Relaxed structures from a DFT study of these cases:
- Si on Ga's site with added H near the interface of Al2O3 on GaN(0001)
- Si on Ga's site near the interface of Al2O3 on GaN(0001)

They can include metastable forms and reference structures, such as a clean host or a free molecule. Learned potentials proposed many of the starting structures, and made any amorphous part.

A periodic cell (Al52Ga74H5N75O79Si), relaxed in r2SCAN:
286
Lattice="11.4785 0 0 -0.4415 11.47 0 -0.3313 -0.3754 23.6772" pbc="T T T"
N 7.867 5.499 0.037
N 0.792 10.099 0.024
N 8.74 2.462 0.111
N 2.522 4.007 0.073
N 10.954 4.791 0.125
N 6.962 8.562 0.146
N 6.537 0.175 0.235
N 0.328 1.689 0.186
N 4.749 6.269 0.161
N 1.683 7.066 0.233
N 3.902 9.368 0.188
N 10.036 7.834 0.279
N 9.153 10.892 0.287
Ga 5.157 1.488 0.674
Ga 2.155 2.19 0.686
Ga 7.353 3.742 0.676
Ga 4.314 4.469 0.74
Ga 2.542 10.627 0.747
Ga 10.474 3.015 0.774
Ga 1.226 5.249 0.798
Ga 9.579 6.008 0.808
Ga 6.561 6.754 0.76
Ga 3.478 7.574 0.813
Ga 0.336 8.365 0.794
Ga 5.665 9.83 0.83
Ga 10.965 11.34 0.798
Ga 8.297 0.738 0.852
Ga 8.682 9.085 0.885
N 2.107 2.186 2.646
N 5.18 1.446 2.665
N 10.507 2.982 2.726
N 7.396 3.736 2.677
N 4.31 4.489 2.691
N 1.237 5.279 2.74
N 6.546 6.793 2.711
N 0.34 8.348 2.718
N 2.532 10.609 2.722
N 10.954 11.371 2.748
N 8.284 0.699 2.778
N 9.629 6.027 2.769
N 3.426 7.557 2.75
N 8.729 9.092 2.815
N 5.644 9.853 2.767
Ga 3.427 0.931 3.339
Ga 5.634 3.224 3.345
Ga 2.552 3.96 3.331
Ga 4.775 6.272 3.333
Ga 6.5 0.188 3.37
Ga 0.355 1.7 3.355
Ga 8.727 2.495 3.374
Ga 10.965 4.755 3.408
Ga 7.848 5.506 3.36
Ga 1.646 7.075 3.366
Ga 10.075 7.816 3.379
Ga 6.956 8.568 3.402
Ga 3.868 9.338 3.39
Ga 0.786 10.099 3.392
Ga 9.172 10.893 3.396
N 6.507 0.178 5.317
N 3.407 0.885 5.299
N 0.339 1.662 5.313
N 8.745 2.483 5.328
N 5.628 3.238 5.302
N 2.529 3.901 5.251
N 7.894 5.536 5.312
N 4.822 6.303 5.254
N 1.478 7.231 5.306
N 6.993 8.594 5.344
N 3.859 9.3 5.337
N 9.173 10.891 5.342
N 11.004 4.761 5.359
N 10.179 7.87 5.383
N 0.725 9.986 5.388
Ga 5.172 1.454 5.943
Ga 7.399 3.75 5.949
Ga 4.254 4.549 5.934
Ga 6.549 6.799 5.938
Ga 11.365 -0.088 5.998
Ga 8.274 0.696 5.959
Ga 2.099 2.174 5.958
Ga 10.525 2.975 5.979
Ga 1.344 5.303 6.031
Ga 9.662 6.014 5.97
Ga 3.386 7.458 5.99
Si 0.319 8.345 5.953
Ga 8.746 9.115 5.98
Ga 5.623 9.856 5.957
Ga 2.555 10.577 5.976
H 2.902 5.833 6.55
N 0.338 8.319 7.755
N -0.083 -0.095 7.944
N 8.286 0.673 7.91
N 5.169 1.448 7.891
N 2.089 2.206 7.924
N 10.509 2.947 7.94
N 7.414 3.742 7.9
N 4.328 4.493 7.893
N 9.597 6.025 7.912
N 6.529 6.818 7.886
N 3.427 7.626 7.95
N 8.761 9.096 7.921
N 5.634 9.889 7.903
N 2.525 10.636 7.917
N 1.16 5.251 8.024
Ga 8.731 2.453 8.539
Ga 5.637 3.228 8.508
Ga 2.566 3.989 8.54
Ga 4.751 6.301 8.485
Ga 1.679 7.049 8.547
Ga 6.966 8.616 8.511
Ga 6.506 0.207 8.552
Ga 3.415 0.944 8.575
Ga 0.347 1.677 8.624
Ga 10.875 4.74 8.599
Ga 7.827 5.533 8.55
Ga 10.057 7.789 8.552
Ga 3.869 9.389 8.555
Ga 0.787 10.088 8.578
Ga 9.182 10.889 8.578
N 5.63 3.253 10.438
N 4.772 6.325 10.41
N 6.984 8.67 10.442
N 6.482 0.255 10.502
N 3.391 0.932 10.531
N 8.734 2.454 10.479
N 2.594 3.98 10.505
N 7.806 5.541 10.514
N 1.68 7.045 10.534
N 10.076 7.761 10.504
N 3.852 9.393 10.492
N 0.792 10.012 10.54
N 9.21 10.892 10.518
N 0.34 1.637 10.62
N 10.854 4.743 10.571
Ga 7.388 3.724 11.049
Ga 1.212 5.223 10.984
Ga 10.466 2.926 11.147
Ga 4.372 4.56 11.063
Ga 6.499 6.873 11.065
Ga 3.48 7.597 11.071
Ga 8.77 9.112 11.074
Ga 5.632 9.931 11.066
Ga 8.272 0.674 11.177
Ga 5.139 1.524 11.17
Ga 2.118 2.22 11.197
Ga 0.334 8.242 11.246
Ga 2.529 10.619 11.195
Ga 9.526 6.026 11.265
Ga -0.515 11.271 11.279
H 8.312 0.61 12.71
O 1.103 5.037 12.823
O 6.571 7.396 12.828
O 4.778 1.941 12.949
O 7.314 3.374 12.874
O 4.769 4.785 12.91
O 3.867 7.517 12.879
O 9.074 8.961 12.902
O 5.333 10.012 12.88
O 1.832 2.457 13.036
O 10.395 3.003 13.083
O 9.025 6.143 13.124
O 0.22 7.858 13.149
O -0.246 10.704 13.071
O 2.547 10.844 13.079
Al 5.6 3.318 13.74
Al 8.13 7.682 13.651
Al 0.512 3.596 13.781
Al 5.282 8.395 13.799
Al 8.726 2.91 13.882
Al 4.022 6.076 13.906
Al 0.837 6.384 13.925
Al 4.157 10.913 13.935
Al 10.565 9.204 14.058
Al 1.127 11.143 14.29
Al 2.85 2.404 14.509
O 8.649 1.34 14.748
O -0.291 5.243 14.818
O 2.422 6.205 14.755
O 6.961 8.631 14.845
Al 9.337 5.747 14.902
O 5.535 0.477 15.011
O 4.117 3.605 14.99
O 4.237 9.432 14.966
O 5.074 6.87 15.053
O 9.647 7.634 15.092
O 3.047 0.748 15.207
O 0.414 0.789 15.157
O 6.647 2.986 15.224
O 8.974 4.028 15.178
O 0.707 9.632 15.221
O 9.436 10.252 15.199
Al 10.141 0.508 15.359
O 1.361 3.15 15.35
Al 7.022 1.184 15.589
O 7.523 5.951 15.642
Al 7.956 9.649 15.934
Al 6.495 7.327 16.116
Al 7.459 4.231 16.283
Al 4.498 0.849 16.496
Al 2.415 6.499 16.503
Al 0.625 1.979 16.622
Al -0.165 5.071 16.623
O 7.256 11.103 16.556
Al 4.341 3.972 16.718
Al 4.064 9.167 16.656
O 10.326 1.442 16.834
O 2.58 8.225 16.84
O 0.741 6.5 16.902
Al 0.973 9.113 16.881
O 9.724 5.835 16.952
Al 9.617 7.62 17.012
O 7.967 8.28 17.074
O 6.146 1.449 17.206
O 3.812 2.377 17.276
O 5.324 8.064 17.342
O 5.919 4.534 17.363
O 3.227 5.223 17.409
O 10.764 8.913 17.427
O -0.018 3.558 17.498
O 3.973 10.762 17.456
O 8.502 3.826 17.766
Al 9.563 2.466 18.019
Al 7.146 0.378 18.077
O 1.506 1.395 18.103
O 1.552 9.865 18.467
Al 9.057 5.368 18.689
O 8.493 1.199 18.756
Al 3.301 2.329 18.965
O 9.693 7.234 18.998
Al 5.068 7.686 19.057
Al 10.262 9.311 19.111
Al 1.527 -0.012 19.199
Al 5.89 4.645 19.192
O 5.902 10.807 19.249
O 2.131 3.683 19.341
O 8.674 10.131 19.349
O -0.635 11.027 19.307
Al 0.306 3.48 19.379
O 10.705 4.97 19.436
Al 2.924 5.328 19.368
O 4.646 6.019 19.418
O 3.742 8.821 19.417
Al 4.088 10.662 19.354
O 10.564 2.204 19.499
O 1.671 6.651 19.457
O 3.392 0.613 19.595
Al 1.939 8.455 19.644
Al 9.859 0.51 19.678
O 4.806 3.278 19.667
O 7.533 5.213 19.7
Al -0.199 6.675 19.809
O 6.492 8.105 19.933
Al 7.107 9.698 19.864
O 0.109 8.512 20.073
O 1.577 -0.27 21.13
O 6.733 2.091 21.337
O 0.532 3.635 21.306
O 3.042 5.141 21.297
O 3.975 10.628 21.321
O 9.322 0.635 21.413
O 3.401 2.291 21.548
O 5.804 4.777 21.53
O 2.035 8.66 21.466
Al 5.239 2.944 21.552
O 8.962 3.861 21.578
Al 7.6 5.134 21.646
O 10.776 6.323 21.551
O 7.236 9.767 21.634
Al 3.163 0.462 21.672
O 8.011 6.925 21.719
O 4.824 7.65 21.74
O 10.019 9.268 21.736
Al 0.471 9.603 21.754
Al 8.346 2.138 21.899
Al 2.231 3.649 21.863
Al 10.605 4.525 21.92
Al 6.625 8.078 21.885
Al 4.475 5.902 21.976
Al 3.659 9.011 22.01
Al 9.618 7.53 22.131
Al 8.76 10.484 22.144
H -0.038 1.289 22.842
H 6.241 -0.231 22.891
H 1.358 6.708 22.89
N 3.093 0.508 23.647
N 5.262 2.865 23.641

A periodic cell (Al52Ga74H5N75O79Si, charge +2), relaxed in r2SCAN:
286
Lattice="11.4785 0 0 -0.4415 11.47 0 -0.3313 -0.3754 23.6772" pbc="T T T"
N 7.815 5.472 0.02
N 0.803 10.107 0.019
N 8.73 2.46 0.112
N 2.52 3.995 0.072
N 10.961 4.747 0.07
N 6.917 8.548 0.138
N 6.527 0.166 0.236
N 0.337 1.667 0.193
N 4.742 6.254 0.179
N 1.709 7.029 0.214
N 3.883 9.354 0.195
N 9.145 10.921 0.261
N 10.028 7.82 0.419
Ga 5.146 1.478 0.67
Ga 2.156 2.19 0.694
Ga 7.325 3.714 0.67
Ga 4.301 4.455 0.747
Ga 9.538 5.857 0.71
Ga 0.448 8.373 0.729
Ga 2.547 10.634 0.748
Ga 8.28 0.746 0.845
Ga 10.477 2.981 0.751
Ga 1.217 5.222 0.778
Ga 6.539 6.739 0.768
Ga 3.489 7.56 0.826
Ga 8.577 9.178 0.812
Ga 5.635 9.831 0.825
Ga 10.961 11.328 0.794
Ga 10.03 7.776 2.582
N 5.175 1.429 2.669
N 2.106 2.198 2.675
N 10.503 2.956 2.714
N 7.387 3.719 2.678
N 4.298 4.484 2.717
N 1.216 5.27 2.744
N 9.592 5.945 2.691
N 6.523 6.781 2.734
N 0.372 8.322 2.698
N 2.52 10.607 2.731
N 8.285 0.682 2.777
N 3.414 7.554 2.777
N 8.692 9.106 2.761
N 5.643 9.844 2.767
N 10.955 11.348 2.752
Ga 3.423 0.932 3.344
Ga 5.63 3.204 3.332
Ga 6.502 0.18 3.368
Ga 0.355 1.684 3.355
Ga 8.722 2.478 3.365
Ga 2.543 3.972 3.356
Ga 10.943 4.726 3.379
Ga 7.822 5.486 3.357
Ga 4.752 6.261 3.358
Ga 1.649 7.042 3.392
Ga 6.947 8.554 3.406
Ga 3.867 9.352 3.376
Ga 0.781 10.08 3.402
Ga 9.175 10.883 3.397
H 10.274 7.888 4.584
N 6.52 0.177 5.317
N 3.405 0.92 5.306
N 0.355 1.653 5.317
N 8.744 2.467 5.323
N 5.64 3.223 5.295
N 2.525 4.005 5.32
N 10.943 4.739 5.333
N 7.869 5.532 5.31
N 4.743 6.295 5.314
N 7.001 8.578 5.348
N 3.877 9.352 5.326
N 9.189 10.87 5.343
N 1.558 7.149 5.401
N 0.757 9.941 5.405
N 10.233 7.852 5.595
Ga 4.313 4.496 5.935
Ga 8.285 0.686 5.969
Ga 5.184 1.441 5.953
Ga 2.101 2.203 5.983
Ga 10.512 2.936 5.984
Ga 7.407 3.732 5.957
Ga 1.207 5.257 6.011
Ga 9.617 5.962 6.016
Ga 6.53 6.792 5.963
Ga 3.444 7.58 5.969
Ga 8.726 9.135 6.036
Ga 5.65 9.869 5.968
Ga 2.565 10.617 5.991
Ga 10.941 11.364 6.016
Si 0.42 8.333 6.07
N 0.379 8.315 7.827
N 8.302 0.664 7.915
N 5.18 1.445 7.893
N 2.099 2.198 7.935
N 10.525 2.945 7.937
N 7.421 3.738 7.901
N 4.318 4.508 7.871
N 9.615 6.012 7.936
N 6.549 6.811 7.898
N 3.435 7.571 7.902
N 5.644 9.876 7.907
N 2.54 10.624 7.923
N -0.069 -0.107 7.953
N 1.217 5.261 7.961
N 8.772 9.091 7.953
Ga 5.64 3.228 8.512
Ga 4.779 6.292 8.502
Ga 6.976 8.61 8.545
Ga 6.518 0.202 8.566
Ga 3.432 0.934 8.591
Ga 0.354 1.667 8.643
Ga 8.742 2.448 8.554
Ga 2.581 3.973 8.552
Ga 10.91 4.731 8.606
Ga 7.839 5.52 8.582
Ga 1.704 7.039 8.587
Ga 10.065 7.781 8.595
Ga 3.878 9.364 8.554
Ga 0.807 10.1 8.627
Ga 9.197 10.888 8.611
N 5.638 3.249 10.433
N 4.788 6.319 10.415
N 6.494 0.252 10.505
N 3.404 0.919 10.536
N 8.749 2.449 10.484
N 2.608 3.975 10.502
N 7.82 5.533 10.532
N 1.701 7.033 10.546
N 10.088 7.755 10.528
N 6.995 8.664 10.464
N 3.862 9.376 10.48
N 9.224 10.888 10.542
N 0.35 1.629 10.625
N 10.883 4.738 10.562
N 0.804 10.008 10.569
Ga 1.232 5.213 11.012
Ga 7.399 3.714 11.062
Ga 4.386 4.553 11.076
Ga 6.515 6.866 11.096
Ga 3.501 7.591 11.092
Ga 8.781 9.11 11.107
Ga 5.64 9.929 11.078
Ga 8.281 0.671 11.198
Ga 5.148 1.518 11.178
Ga 2.129 2.209 11.2
Ga 10.481 2.921 11.162
Ga 2.545 10.607 11.217
Ga 9.545 6.017 11.288
Ga 0.348 8.234 11.27
Ga -0.502 11.269 11.318
H 8.31 0.605 12.728
O 1.108 5.034 12.834
O 7.325 3.353 12.876
O 4.804 4.783 12.908
O 6.593 7.393 12.851
O 3.903 7.523 12.886
O 9.092 8.959 12.926
O 5.335 10.025 12.882
O 4.772 1.94 12.951
O 1.843 2.451 13.025
O 10.408 3.008 13.091
O 9.049 6.134 13.136
O -0.235 10.71 13.104
O 2.555 10.819 13.087
O 0.233 7.846 13.151
Al 8.154 7.677 13.681
Al 5.616 3.305 13.751
Al 0.533 3.59 13.792
Al 5.306 8.416 13.816
Al 8.736 2.91 13.902
Al 4.068 6.077 13.904
Al 0.863 6.386 13.941
Al 4.159 10.935 13.953
Al 10.581 9.206 14.089
Al 1.146 11.107 14.336
Al 2.88 2.378 14.485
O 2.465 6.188 14.731
O 8.676 1.337 14.76
O -0.259 5.246 14.841
Al 9.366 5.74 14.916
O 6.974 8.638 14.859
O 5.566 0.49 15.014
O 4.136 3.589 14.983
O 4.269 9.451 14.976
O 5.088 6.872 15.077
O 9.637 7.628 15.107
O 3.094 0.717 15.187
O 0.46 0.758 15.231
O 6.672 2.989 15.226
O 8.979 4.037 15.189
O 0.706 9.565 15.226
O 9.454 10.268 15.227
O 1.4 3.132 15.333
Al 10.178 0.526 15.389
Al 7.049 1.189 15.599
O 7.552 5.969 15.684
Al 7.968 9.664 15.943
Al 6.507 7.34 16.138
Al 7.458 4.244 16.287
Al 4.525 0.858 16.499
Al 2.494 6.535 16.461
Al 0.66 2.037 16.642
Al -0.087 5.176 16.64
O 7.262 11.108 16.573
Al 4.323 3.969 16.711
Al 4.108 9.2 16.666
O 10.347 1.571 16.81
O 0.773 6.698 16.767
O 2.666 8.23 16.85
Al 0.96 8.927 16.862
O 9.78 5.843 16.995
Al 9.589 7.619 17.027
O 7.962 8.306 17.101
O 6.162 1.468 17.215
O 3.808 2.371 17.269
O 5.901 4.537 17.354
O 3.187 5.217 17.4
O 5.349 8.082 17.365
O 10.735 8.899 17.435
O 0.135 3.684 17.524
O 4.001 10.781 17.478
O 8.493 3.852 17.783
Al 9.496 2.461 18.033
Al 7.126 0.367 18.085
O 1.523 1.433 18.143
O 1.529 9.811 18.449
Al 9.057 5.374 18.721
O 8.49 1.17 18.758
Al 3.278 2.31 18.953
O 9.675 7.208 19.036
Al 5.061 7.68 19.065
Al 10.279 9.338 19.096
Al 1.544 -0.038 19.167
Al 5.869 4.636 19.176
O 5.912 10.789 19.268
O -0.628 11.052 19.272
Al 0.325 3.477 19.371
O 2.155 3.683 19.392
Al 2.9 5.338 19.369
O 4.622 6.012 19.411
O 1.617 6.647 19.437
O 3.741 8.816 19.45
O 8.701 10.126 19.432
Al 4.098 10.654 19.372
O 10.548 2.23 19.467
O 3.389 0.591 19.603
O 10.672 4.951 19.568
Al 1.928 8.451 19.643
Al 9.875 0.527 19.683
O 4.809 3.256 19.663
O 7.506 5.218 19.711
Al -0.237 6.694 19.873
Al 7.115 9.675 19.87
O 6.491 8.082 19.952
O 0.082 8.532 20.105
O 1.57 -0.291 21.124
O 0.534 3.581 21.308
O 3.009 5.161 21.314
O 3.972 10.619 21.343
O 9.338 0.651 21.415
O 6.717 2.065 21.355
Al 5.225 2.927 21.527
O 5.775 4.762 21.537
O 2.022 8.63 21.474
O 3.407 2.277 21.561
O 8.93 3.856 21.579
Al 7.569 5.122 21.623
O 10.779 6.347 21.627
O 7.227 9.753 21.649
Al 3.153 0.452 21.663
Al 0.467 9.59 21.74
Al 2.231 3.634 21.839
Al 10.597 4.508 21.825
O 8.013 6.914 21.773
O 4.811 7.631 21.752
O 10.016 9.239 21.821
Al 8.333 2.134 21.896
Al 6.607 8.062 21.871
Al 4.456 5.889 21.986
Al 3.647 8.994 22.002
Al 8.757 10.487 22.107
Al 9.606 7.523 22.217
H -0.013 1.269 22.848
H 6.228 -0.239 22.891
H 1.415 6.657 22.871
N 3.083 0.505 23.656
N 5.244 2.852 23.657

A periodic cell (Al52Ga74H5N75O79Si, charge +2), relaxed in r2SCAN:
286
Lattice="11.4785 0 0 -0.4415 11.47 0 -0.3313 -0.3754 23.6772" pbc="T T T"
N 7.849 5.497 0.05
N 0.785 10.096 0.032
N 8.727 2.458 0.108
N 2.519 4.001 0.068
N 10.935 4.785 0.111
N 6.527 0.171 0.234
N 0.327 1.686 0.193
N 4.736 6.265 0.182
N 6.952 8.555 0.159
N 3.89 9.361 0.201
N 1.671 7.059 0.252
N 10.021 7.832 0.285
N 9.147 10.89 0.289
Ga 5.147 1.484 0.662
Ga 2.151 2.194 0.686
Ga 10.462 3.007 0.749
Ga 7.342 3.736 0.661
Ga 4.302 4.463 0.738
Ga 2.531 10.626 0.737
Ga 8.289 0.734 0.836
Ga 1.209 5.227 0.762
Ga 9.565 6.004 0.786
Ga 6.548 6.75 0.762
Ga 3.469 7.57 0.81
Ga 0.317 8.366 0.777
Ga 5.659 9.828 0.816
Ga 10.957 11.338 0.789
Ga 8.671 9.087 0.875
N 5.171 1.439 2.667
N 2.106 2.202 2.672
N 10.494 2.965 2.712
N 7.389 3.728 2.676
N 4.299 4.491 2.717
N 1.209 5.248 2.725
N 6.521 6.789 2.736
N 0.318 8.342 2.719
N 2.522 10.61 2.733
N 8.278 0.692 2.771
N 9.61 6.024 2.761
N 3.399 7.551 2.786
N 8.715 9.092 2.817
N 5.637 9.852 2.767
N 10.951 11.367 2.751
Ga 6.5 0.192 3.348
Ga 3.421 0.934 3.334
Ga 0.349 1.697 3.344
Ga 5.634 3.212 3.322
Ga 2.545 3.974 3.341
Ga 7.835 5.494 3.337
Ga 4.756 6.267 3.331
Ga 1.6 7.037 3.262
Ga 3.864 9.351 3.349
Ga 8.719 2.483 3.355
Ga 10.926 4.734 3.364
Ga 10.047 7.811 3.357
Ga 6.947 8.567 3.391
Ga 0.775 10.093 3.379
Ga 9.166 10.892 3.384
N 6.526 0.208 5.304
N 3.4 0.907 5.305
N 0.355 1.67 5.311
N 8.745 2.474 5.317
N 5.641 3.223 5.292
N 2.54 4.009 5.312
N 10.947 4.736 5.326
N 7.895 5.51 5.299
N 4.822 6.266 5.305
N 1.328 7.119 5.293
N 6.978 8.585 5.348
N 3.893 9.368 5.325
N 9.18 10.889 5.338
H 2.213 7.603 5.414
N 10.14 7.86 5.381
N 0.732 9.947 5.389
Ga 5.175 1.447 5.949
Ga 4.322 4.483 5.941
Ga 11.369 -0.084 5.999
Ga 8.293 0.703 5.962
Ga 2.101 2.2 5.975
Ga 10.507 2.946 5.977
Ga 7.412 3.729 5.952
Ga 1.199 5.215 6
Ga 9.638 6.003 5.972
Ga 6.628 6.773 5.958
Si 0.224 8.361 5.987
Ga 8.733 9.126 5.986
Ga 5.697 9.931 5.963
Ga 2.535 10.608 5.995
Ga 3.949 7.677 6.139
N 0.335 8.317 7.758
N -0.075 -0.096 7.939
N 8.296 0.673 7.909
N 5.173 1.446 7.89
N 2.096 2.206 7.928
N 10.525 2.953 7.932
N 7.418 3.74 7.897
N 4.319 4.51 7.873
N 1.223 5.268 7.94
N 9.614 6.02 7.907
N 6.55 6.813 7.895
N 3.466 7.581 7.936
N 8.765 9.096 7.921
N 5.638 9.885 7.901
N 2.529 10.623 7.923
Ga 5.642 3.225 8.514
Ga 4.804 6.259 8.547
Ga 1.678 7.056 8.536
Ga 6.98 8.619 8.537
Ga 6.519 0.214 8.569
Ga 3.422 0.942 8.59
Ga 0.35 1.673 8.637
Ga 8.743 2.454 8.55
Ga 2.579 3.976 8.553
Ga 10.904 4.742 8.59
Ga 7.851 5.518 8.574
Ga 10.046 7.784 8.576
Ga 3.878 9.405 8.589
Ga 0.784 10.096 8.601
Ga 9.19 10.889 8.592
N 5.635 3.253 10.431
N 4.789 6.317 10.438
N 6.492 0.253 10.504
N 3.398 0.926 10.532
N 8.747 2.454 10.479
N 2.603 3.982 10.499
N 10.882 4.747 10.547
N 7.821 5.536 10.522
N 1.697 7.045 10.501
N 10.083 7.759 10.51
N 6.991 8.668 10.454
N 3.861 9.384 10.495
N 0.798 10.008 10.545
N 9.22 10.889 10.523
N 0.348 1.634 10.619
Ga 1.229 5.226 10.999
Ga 7.397 3.718 11.06
Ga 4.38 4.547 11.093
Ga 6.521 6.869 11.098
Ga 3.491 7.592 11.092
Ga 8.779 9.113 11.097
Ga 5.644 9.932 11.089
Ga 8.285 0.674 11.19
Ga 5.147 1.52 11.177
Ga 2.124 2.215 11.205
Ga 10.48 2.929 11.155
Ga 2.532 10.615 11.213
Ga 9.544 6.024 11.283
Ga 0.342 8.238 11.255
Ga -0.509 11.271 11.302
H 8.319 0.602 12.72
O 1.112 5.048 12.823
O 6.586 7.402 12.845
O 4.778 1.941 12.943
O 7.32 3.36 12.871
O 4.789 4.784 12.918
O 3.879 7.518 12.884
O 9.086 8.958 12.913
O 5.326 10.022 12.887
O 1.839 2.465 13.029
O 10.402 3.016 13.077
O 9.042 6.138 13.124
O 0.235 7.85 13.137
O -0.24 10.706 13.083
O 2.546 10.828 13.077
Al 8.146 7.682 13.679
Al 5.608 3.305 13.755
Al 0.52 3.607 13.793
Al 5.293 8.411 13.822
Al 8.731 2.909 13.894
Al 4.044 6.078 13.916
Al 0.854 6.39 13.942
Al 4.146 10.932 13.956
Al 10.572 9.204 14.08
Al 1.134 11.123 14.316
Al 2.857 2.389 14.506
O 8.667 1.335 14.747
O -0.27 5.236 14.823
O 2.445 6.195 14.752
Al 9.354 5.742 14.912
O 6.967 8.643 14.854
O 5.556 0.487 15.013
O 4.128 3.59 14.986
O 4.244 9.445 14.975
O 5.085 6.881 15.062
O 9.649 7.632 15.091
O 3.078 0.72 15.181
O 0.438 0.769 15.199
O 6.667 2.985 15.221
O 8.981 4.032 15.18
O 0.704 9.594 15.219
O 9.444 10.258 15.212
O 1.379 3.136 15.341
Al 10.158 0.515 15.381
Al 7.042 1.184 15.598
O 7.537 5.962 15.644
Al 7.962 9.659 15.946
Al 6.506 7.336 16.13
Al 7.46 4.24 16.28
Al 4.52 0.851 16.501
Al 2.444 6.514 16.496
Al 0.638 2.007 16.64
Al -0.131 5.115 16.635
O 7.265 11.112 16.571
Al 4.329 3.968 16.715
Al 4.082 9.182 16.666
O 10.332 1.505 16.828
O 0.746 6.593 16.834
O 2.616 8.227 16.848
Al 0.967 9.039 16.878
O 9.744 5.837 16.959
Al 9.61 7.619 17.022
O 7.967 8.285 17.082
O 6.155 1.461 17.212
O 3.806 2.369 17.266
O 5.909 4.539 17.348
O 3.203 5.212 17.41
O 5.334 8.073 17.354
O 10.748 8.914 17.431
O 0.065 3.614 17.51
O 3.986 10.772 17.47
O 8.496 3.838 17.769
Al 9.522 2.461 18.034
Al 7.134 0.375 18.088
O 1.521 1.414 18.129
O 1.542 9.843 18.462
Al 9.051 5.371 18.699
O 8.485 1.189 18.77
Al 3.27 2.313 18.948
O 9.683 7.222 19.007
Al 5.064 7.684 19.062
Al 10.266 9.325 19.107
Al 1.531 -0.026 19.192
Al 5.876 4.641 19.171
O 5.902 10.803 19.265
O -0.634 11.039 19.296
Al 0.306 3.482 19.378
O 2.135 3.68 19.384
Al 2.916 5.329 19.373
O 4.636 6.016 19.417
O 1.65 6.646 19.444
O 3.739 8.819 19.44
O 8.679 10.13 19.38
Al 4.09 10.658 19.367
O 10.553 2.215 19.487
O 10.687 4.963 19.476
O 3.388 0.602 19.608
Al 1.933 8.45 19.646
Al 9.862 0.515 19.686
O 4.797 3.274 19.659
O 7.513 5.21 19.701
Al -0.213 6.677 19.826
O 6.484 8.101 19.949
Al 7.106 9.692 19.873
O 0.098 8.516 20.083
O 1.571 -0.282 21.134
O 6.713 2.075 21.349
O 0.519 3.616 21.316
O 3.025 5.154 21.311
O 3.971 10.623 21.342
O 9.324 0.639 21.421
Al 5.224 2.939 21.528
O 2.024 8.642 21.477
O 3.404 2.285 21.563
O 8.938 3.858 21.58
O 5.787 4.768 21.55
Al 7.58 5.13 21.631
O 10.775 6.329 21.569
O 7.23 9.761 21.649
Al 3.156 0.458 21.665
O 8 6.916 21.731
Al 0.462 9.593 21.748
Al 2.225 3.642 21.837
O 4.818 7.642 21.762
O 10.017 9.265 21.756
Al 8.331 2.133 21.89
Al 10.588 4.522 21.888
Al 6.616 8.071 21.884
Al 4.464 5.897 21.986
Al 3.649 9.002 22.007
Al 9.606 7.529 22.13
Al 8.756 10.483 22.138
H -0.024 1.285 22.848
H 6.228 -0.234 22.889
H 1.354 6.709 22.908
N 3.081 0.507 23.659
N 5.251 2.862 23.66
